DFT results

According to DFT-r2SCAN, Ag2CdSnTe4 [Pc] has a mass density of 5.84 g/cm^3, a formation energy with respect to competing phases of -6 meV atom⁻¹ and an atomization energy per atom of 2.66 eV atom⁻¹.

According to DFT-r2SCAN, Sr3Ti2Si(BO3)6 [P-1] has a mass density of 3.76 g/cm^3, a formation energy with respect to competing phases of 36 meV atom⁻¹ and an atomization energy per atom of 6.59 eV atom⁻¹.

According to DFT-r2SCAN, tetragonal CoFe3Ni4 [P4/mmm] has a mass density of 8.71 g/cm^3, a formation energy with respect to competing phases of 49 meV atom⁻¹, an atomization energy per atom of 4.75 eV atom⁻¹ and a total DOS at the Fermi energy of 0.61 per eV per atom.

At the r²SCAN+U level, hexagonal CuLi4Nb5O10 [P-6m2] shows a mass density of 5.97 g/cm^3 and a formation energy with respect to competing phases of 38 meV atom⁻¹.

At the r²SCAN+U level, monoclinic CrNaNiO8P2 [Cm] shows a mass density of 3.85 g/cm^3 and a formation energy with respect to competing phases of 47 meV atom⁻¹.

At the r²SCAN+rVV10 level, monoclinic B3BeLaO7 [Pc] shows a mass density of 4.81 g/cm^3 and an atomization energy per atom of 6.98 eV atom⁻¹.

At the DFT-r2SCAN level, tetragonal MnReV2 [P4/mmm] shows a mass density of 10.50 g/cm^3, a formation energy with respect to competing phases of 30 meV atom⁻¹, an atomization energy per atom of 5.33 eV atom⁻¹ and a total DOS at the Fermi energy of 0.50 per eV per atom.

According to DFT-r2SCAN, Mn9As3Te4 [I-4m2] has a mass density of 5.15 g/cm^3, a formation energy with respect to competing phases of 37 meV atom⁻¹, an atomization energy per atom of 3.39 eV atom⁻¹ and a total DOS at the Fermi energy of 0.17 per eV per atom.